| Compound | Space group | System | experimental value | Theory | Remark | Result |
|---|---|---|---|---|---|---|
| α-Ge | - | aluminum–aluminum defect pair (Al_Ge–Al_Ge) | - | HSE | - | (0/-1) CTL above the VBM 0.03 eV; (0/-1) CTL below the CBM 0.72 eV |
| MgCdGe2As4 | I-4 | Ge vacancy, site 2d at 0 0.5 0.75 | - | HSE | - | (+2/0) CTL above the VBM 0.14 eV; (+2/0) CTL below the CBM 0.97 eV |
| GeSb2Te4 | No. 160 | tellurium-on-antimony antisite (Te_Sb), site 3a at 0 0 0.24 | - | HSE | further charges may be stable | (+1/-1) CTL above the VBM 0.06 eV; (+1/-1) CTL below the CBM 0.34 eV |
| Ba2MgMoO6 | Fm-3m | Mo vacancy | - | r²SCAN with HSE06 band edges | - | (+3/+2) CTL above the VBM 1.50 eV; (+3/+2) CTL below the CBM 1.96 eV; (+2/+1) CTL above the VBM 1.63 eV; (+2/+1) CTL below the CBM 1.83 eV |
| 2H-WTe2 | - | hydrogen interstitial defect (H_i) | - | HSE | - | (+1/0) CTL above the VBM 0.82 eV; (+1/0) CTL below the CBM 0.42 eV |
| Ba3(PO4)2 | R-3m | interstitial Li | - | r²SCAN with HSE06 band edges | further charges may be stable | (+1/0) CTL above the VBM 6.24 eV; (+1/0) CTL below the CBM 0.76 eV |
| ordered In0.5Al0.5Sb | No. 160 | hydrogen interstitial defect (H_i) | - | DD-RSH-CAM | - | (+1/-1) CTL above the VBM 0.41 eV; (+1/-1) CTL below the CBM 0.82 eV |
| diamond cubic Si | No. 227 | copper substitutional (Cu_Si) | Si (Fd-3m): defect level below the conduction band = 0.16 eV (for Cu, double acceptor, substitutional), defect level below the conduction band = 0.167 eV (for Cu, substitutional, double acceptor (-/2-), DLTS activation energy) | HSE | - | (-1/-2) CTL above the VBM 1.02 eV; (-1/-2) CTL below the CBM 0.13 eV |
| B4 ZnO | - | aluminum on the zinc site (Al_Zn) | ZnO (P63mc): defect level below the conduction band = 0.053 eV (for Al, donor, two-electron satellite photoluminescence) | r²SCAN with HSE06 band edges | further charges may be stable | (+1/0) CTL above the VBM 2.49 eV |
| Sr2BiScO6 | P21/c | Bi vacancy | - | r²SCAN with HSE06 band edges | - | (+3/+2) CTL above the VBM 1.53 eV; (+3/+2) CTL below the CBM 2.17 eV |
| Al2Si2O7 | No. 15 | oxygen self-interstitial (O_i) | - | HSE | - | (+2/+1) CTL above the VBM 0.51 eV; (+2/+1) CTL below the CBM 6.67 eV |
| tetradymite (Bi2Te2S) | - | sulfur-on-bismuth antisite (S_Bi) | - | DD-RSH-CAM | - | (+1/0) CTL above the VBM 0.20 eV; (+1/0) CTL below the CBM 0.45 eV; (0/-1) CTL above the VBM 0.28 eV; (0/-1) CTL below the CBM 0.37 eV |
| diamond (C) | - | phosphorus–phosphorus defect pair (P_C–P_C) | - | r²SCAN | - | (+2/+1) CTL above the VBM 2.51 eV |
| delta-SrSiO3 | - | carbon on the oxygen site (C_O), site 2i at 0.44 0.69 0.86 | - | r²SCAN with HSE06 band edges | - | (+4/+3) CTL above the VBM 0.57 eV |
| Te2SO7 | No. 31 | vanadium on the tellurium site | - | r²SCAN+rVV10 with HSE06 band edges | further charges may be stable | (+1/0) CTL above the VBM 1.99 eV; (+1/0) CTL below the CBM 2.97 eV; (0/-1) CTL above the VBM 2.49 eV; (0/-1) CTL below the CBM 2.47 eV |
| a-Ti33.33O66.67 | - | phosphorus on the titanium site (P_Ti), mean over sites | - | HSE | this method failed its lab check; a learned potential made the glass; the carrier often lies away from the defect | (0/-1) CTL above the VBM 3.58 eV; (0/-1) CTL below the CBM 0.66 eV; (+1/-1) CTL above the VBM 3.51 eV; (+1/-1) CTL below the CBM 0.73 eV |